DFT results

When a P(Co)⁰ center in Co₂CaP₂ (space group I4/mmm) (25-atom cell, from the pure elements) is calculated with LDA (remark: doubtful: it includes the strain energy of another functional's geometry), the formation energy is 2.73 eV.

We ran PBEsol on an Inᵢ⁰ center in ordered In₀.₇₅Ga₀.₂₅N (space group R3m) (32-atom cell, from the pure elements) and found that its formation energy is 5.70 eV.

When a V(Li)⁰ center in CsCl-type HgLi (space group Pm-3m) (32-atom cell, Li-rich) is calculated with PET-OMAD-S (machine-learned potential), the formation energy is 1.06 eV.

We ran optB88-vdW on a V(W)⁰ center in ordered W₀.₅Mo₀.₅Te₂ (space group Pmma) (24-atom cell, from the pure elements) (remark: doubtful) and found that its formation energy is 2.40 eV.

When a V(Sn)⁰ center in Sn₃Ti₅ (space group P6₃/mcm) (32-atom cell, Sn-rich) is calculated with PET-OMat-S (machine-learned potential), the formation energy is 3.27 eV.

When a V(Cr)⁰ center (site 3 of 3) in Cr₂Se₃ (space group R-3) (30-atom cell, Se-rich) is calculated with PBEsol, the formation energy is 0.50 eV.

We ran WC on a V(O)⁰ center in beta-cristobalite SiO₂ (space group I-42d) (24-atom cell, O-rich) (remark: doubtful: it includes the strain energy of another functional's geometry) and found that its formation energy is 4.96 eV.

We ran MACE-MPA-0 (machine-learned potential) on a V(O)⁰ center (next to 1 Cd and 3 Zn) in ordered Cd₀.₅Zn₀.₅O (space group R3m) (28-atom cell, from the pure elements) and found that its formation energy is 3.49 eV.

We ran rSCAN on a V(Se)⁰ center (site 7 of 7) in ordered WSe₁.₇₅Te₀.₂₅ (space group Pm) (24-atom cell, from the pure elements) (remark: doubtful: it includes the strain energy of another functional's geometry) and found that its formation energy is 3.14 eV.

We ran LDA on a W(Mo)⁰ center (site 2 of 3) in ordered W₀.₂₅Mo₀.₇₅S₂ (space group Pmm2) (24-atom cell, from the pure elements) (remark: doubtful: it includes the strain energy of another functional's geometry) and found that its formation energy is 0.16 eV.

We ran SevenNet-l3i5 (machine-learned potential) on a Hf(Zr)⁰ center in a sheet of ordered Hf₀.₅Zr₀.₅Se₂ (36-atom cell, from the pure elements) and found that its formation energy is -0.06 eV.

When a Ruᵢ⁰ center in Ru₂YSi₂ (space group I4/mmm) (25-atom cell, from the pure elements) is calculated with r²SCAN, the formation energy is 2.90 eV.

When an As(Ga)⁰ center (site 1 of 5) in AlGa₅P₄As₂ (space group P3m1) (36-atom cell, from the pure elements) is calculated with PW91 (remark: doubtful: it includes the strain energy of another functional's geometry), the formation energy is 1.75 eV.

When a V(Se)⁰ center (site 1 of 2) in Hf₃SSe₂Te₃ (space group P3m1) (36-atom cell, from the pure elements) is calculated with r2SCAN+D3(BJ), the formation energy is 4.55 eV.

We ran PET-MAD-S 1.6 (machine-learned potential) on a Ti(Hf)⁰ center in ordered Hf₀.₅Ti₀.₅Si₂ (space group Amm2) (30-atom cell, from the pure elements) and found that its formation energy is 0.13 eV.

We ran PBEsol on a neutral Sr vacancy in BaSr2Hf3O9 (space group P4/mmm) (30-atom cell, from the pure elements) and found that its formation energy is 8.62 eV.

When a neutral S interstitial in Mg2SSe (space group P-4m2) (32-atom cell, from the pure elements) is calculated with PBE, the formation energy is 1.21 eV.

When a V(Be)⁰ center (site 3 of 3) in PdBe₅ (space group Cm) (under -0.5% of biaxial strain in the (110) plane, 36-atom cell, Pd-rich) is calculated with PBE, the formation energy is 1.16 eV.

We ran AM05 on a neutral Al vacancy in InGaAlAs3 (space group P3m1) (24-atom cell, from the pure elements) (remark: doubtful: it includes the strain energy of another functional's geometry) and found that its formation energy is 3.34 eV.

We ran PET-OMAD-S (machine-learned potential) on a Cuᵢ⁰ center in Cu₄RbS₃ (space group P4/mmm) (32-atom cell, from the pure elements) and found that its formation energy is 0.71 eV.

When a Ga(Al)⁰ center in luzonite Al₀.₂₅Ga₀.₇₅As (64-atom cell, from the pure elements) is calculated with PBEsol, the formation energy is 0.22 eV.

When a V(Te)⁰ center (site 3 of 3) in ordered WSe₀.₅Te₁.₅ (space group P3m1) (24-atom cell, from the pure elements) is calculated with LAK (remark: doubtful: it includes the strain energy of another functional's geometry), the formation energy is 1.79 eV.

When a V(S)⁰ center (next to 3 Ta) in WTaS₄ (space group P-6m2) (24-atom cell, from the pure elements) is calculated with WC (remark: doubtful: it includes the strain energy of another functional's geometry), the formation energy is 3.22 eV.

When a V(O)⁰ center (next to 2 Ge and 1 Sn) in ordered Ge₀.₅Sn₀.₂₅Si₀.₂₅O₂ (space group Immm) (36-atom cell, from the pure elements) is calculated with PBEsol, the formation energy is 3.82 eV.